Simulation summary

ωB97X-D3(BJ) run on reactant adduct in the vapor-phase protolysis step AlH(CH3)2 + CH3SH → Al(CH3S)(CH3)2 + H2, singlet finished: Al–H distance (bond broken in the reaction) = 1.61 angstrom, Mayer bond order of the Al–H bond broken in the reaction = 0.94, H–S distance (bond broken in the reaction) = 1.34 angstrom, Mayer bond order of the H–S bond broken in the reaction = 0.95, Al-S bond distance (bond that forms during the reaction) = 2.50 angstrom, Al–S Mayer BO (bond made in the reaction) = 0.43
ωB97X-D3(BJ) run on gas-phase protonolysis TS for AlH(CH3)2 + (CH3)3CNH2 → Al((CH3)3CNH)(CH3)2 + H2, singlet path finished: breaking Al–H bond length = 1.85 angstrom, Mayer bond order for the Al-H bond being cleaved = 0.44, breaking H–N bond length = 1.42 angstrom, Mayer bond order for the H-N bond being cleaved = 0.26, r_Al–N (forming bond) = 1.91 angstrom, MBO of the forming Al–N bond = 0.75
ωB97X-D3(BJ) run on gas-phase ligand exchange AlH(CH3)2 + Si(CH3)3(N(CH3)2) → Al(N(CH3)2)(CH3)2 + SiH(CH3)3 finished: length of the reacting Al–H bond in the first reactant = 1.59 angstrom, Al-H Mayer BO (reacting bond, reactant 1) = 0.94, atomic charge of Al in the first reactant from Hirshfeld population analysis = 0.55 e, bond distance d(Si–N) (reactant 2, reacting bond) = 1.74 angstrom, second-reactant Mayer bond order for the Si–N bond that undergoes reaction = 1.07, Hirshfeld charge of the silicon atom in the second reactant = 0.41 e